Zr2CS MAX phase [P63/mmc, #194], S-site P (P_{S}), 1 in 8
functional: GGA-PBEsol
remark: doubtful
energy of substitution: 1.10 eV

trigonal Ga3PAsSb [P3m1, #156], Sb-site Te (Te_{Sb}), 1 in 4
functional: GGA-PBE
remark: doubtful
energy of substitution: -0.03 eV

orthorhombic SnGeTiSiO8 [Imm2, #44], O-site N (N_{O}) (next to 1 Ge, 1 Si and 1 Ti), 1 in 24
functional: RPBE
remark: doubtful: it includes the strain energy of another functional's geometry
energy of substitution: 3.98 eV

cubic NaH [Fm-3m, #225], Na-site Al (Al_{Na}), 1 in 16
functional: GGA-PBE
remark: doubtful: it includes the strain energy of another functional's geometry
energy of substitution: 2.19 eV

rhombohedral ZnSiO3 [R32, #155], Zn-site Cd (Cd_{Zn}), 1 in 8
functional: r²SCAN
remark: doubtful: it includes the strain energy of another functional's geometry
energy of substitution: 1.68 eV

LaVGe3 [P63/mmc], K substituting for La, 1 in 6
functional: LAK
remark: doubtful: it includes the strain energy of another functional's geometry
energy of substitution: 2.44 eV

orthorhombic Ta2Si [Ibam, #72], Si-site As (As_{Si}), under -1% of biaxial strain in the (100) plane, 1 in 8
functional: DFT-LDA
energy of substitution: 0.87 eV

rhombohedral GeBiSbTe4 [R3m, #160], Te-site Se (Se_{Te}) (next to 3 Bi), 1 in 16
functional: PET-MAD-S 1.6 (machine-learned potential)
remark: doubtful: it includes the strain energy of another functional's geometry
energy of substitution: -0.19 eV

MgGeP2 [Pna21], Si substituting for Ge, 1 in 8
functional: r²SCAN
energy of substitution: -0.49 eV

monoclinic ordered Si0.5Ge0.5 [P2/m, #10], Ge-site Bi (Bi_{Ge}) (next to 1 Ge and 3 Si), 1 in 12
functional: GGA-PBE
energy of substitution: 1.46 eV

trigonal Al2NP [P3m1, #156], P-site Si (Si_{P}), 1 in 9
functional: GGA-PBEsol
energy of substitution: 2.23 eV

tetragonal InAlPSb [P-4m2, #115], P-site Si (Si_{P}) (next to 4 Al), 1 in 8
functional: SevenNet-0 (machine-learned potential)
energy of substitution: 1.36 eV

monoclinic InCu7O4 [C2/m, #12], O-site F (F_{O}) (3-fold site), 1 in 8
functional: DFT-LDA
remark: doubtful: it includes the strain energy of another functional's geometry
energy of substitution: 0.34 eV

Si4CGe3 [P1], B substituting for C, 1 in 4
functional: MACE-MPA-0 (machine-learned potential)
energy of substitution: -0.44 eV

orthorhombic ordered WGe0.5Si1.5 [Fdd2, #43], Si-site Ga (Ga_{Si}) (next to 3 Ge, 2 Si and 5 W), 1 in 12
functional: PET-OMat-S (machine-learned potential)
energy of substitution: 0.53 eV

HfTi3N4 [R-3m], Sn substituting for Ti (site 2 of 2), 1 in 12
functional: DFT-LDA
remark: doubtful: it includes the strain energy of another functional's geometry
energy of substitution: 7.55 eV

tetragonal Hf2ZrCN2 [I4/mmm, #139], Zr-site Mo (Mo_{Zr}), 1 in 5
functional: GGA-PBEsol
energy of substitution: 2.25 eV

trigonal NbSSe [P-3m1, #164], Se-site Cl (Cl_{Se}), 1 in 8
functional: PBE+D3(BJ)
energy of substitution: -1.05 eV

MgZnO2 [P-4m2], Al substituting for Zn, 1 in 8
functional: GGA-PBE
remark: doubtful
energy of substitution: -2.47 eV

A15 Nb3Al [Pm-3n], Fe substituting for Al, 1 in 8
functional: PET-OMat-S (machine-learned potential)
energy of substitution: 0.42 eV

rhombohedral Mg4GaBi [R-3m, #166], Mg-site Zn (Zn_{Mg}) (10-fold site), 1 in 16
functional: PET-OMat-S (machine-learned potential)
energy of substitution: 0.23 eV

zinc-blende CdSe [F-43m], Cl substituting for Se, 1 in 16
functional: GGA-PBEsol
remark: doubtful
energy of substitution: 0.26 eV

t-ZrO2, O-site F (F_{O}), 1 in 16
functional: GGA-PBEsol
energy of substitution: 1.52 eV

monoclinic ordered Al0.5In0.5N [Cm, #8], N-site As (As_{N}) (site 4 of 4), 1 in 16
functional: revTPSS
remark: doubtful: it includes the strain energy of another functional's geometry
energy of substitution: 2.55 eV

tetragonal LiFeP [P4/nmm, #129], Fe-site Co (Co_{Fe}), 1 in 8
functional: PET-OMat-S (machine-learned potential)
energy of substitution: -0.27 eV

trigonal ordered Sn0.5Si0.5C [P3m1, #156], Si-site Al (Al_{Si}) (site 1 of 3), 1 in 9
functional: GGA-PBEsol
energy of substitution: 0.80 eV

AlAs, As-site Ge (Ge_{As}), 1 in 27
functional: MACE-MPA-0+D3(BJ) (machine-learned potential)
energy of substitution: 1.58 eV

trigonal TiSiC2 [P3m1, #156], Si-site Al (Al_{Si}) (site 1 of 2), 1 in 8
functional: LAK
remark: doubtful: it includes the strain energy of another functional's geometry
energy of substitution: 1.44 eV

tetragonal CdZn2S3 [I-4m2, #119], S-site As (As_{S}) (next to 2 Cd and 2 Zn), 1 in 15
functional: r²SCAN
energy of substitution: 2.51 eV

monoclinic Sn4Ge2Se3Te3 [Pm, #6], Te-site Bi (Bi_{Te}) (site 1 of 3), 1 in 6
functional: GGA-PBEsol
energy of substitution: 0.84 eV

In5GaS6, Ge substituting for In (site 2 of 3) in a sheet, 1 in 15
functional: MACE-MPA-0+D3(BJ) (machine-learned potential)
energy of substitution: 0.75 eV

orthorhombic SnMoS4 [Pmmn, #59], S-site Br (Br_{S}) (next to 2 Mo and 1 Sn), 1 in 16
functional: PET-OMat-S (machine-learned potential)
remark: doubtful: it includes the strain energy of another functional's geometry
energy of substitution: -0.36 eV